Calculated properties

## GeSi4 (#12)
HLE16 results
calculated E_g^dir: 1.705 eV

## SnIn2ZnO6 (#146), +2.4% uniaxial strain along [0001], other dimensions held
r²SCAN+rVV10 results
calculated E_g^dir: 1.852 eV